| Compound | Method | Remark | Eth (thermochemical, 0 K) [eV] |
|---|---|---|---|
| gas-phase ion-pair formation e⁻ + Si(NMe2)(OH) → Si(OH)⁻ + NMe2⁺ (rearranged) + e⁻ | r2SCAN-D4//ωB97X-D3(BJ) | not checked against measurements | 9.19 |
| the gas-phase dissociative ionization e⁻ + NbHEt4 → NbHEt3 + C2H5⁺ + 2 e⁻ | ωB97M-V//ωB97X-D3(BJ) | not checked against measurements | 9.85 |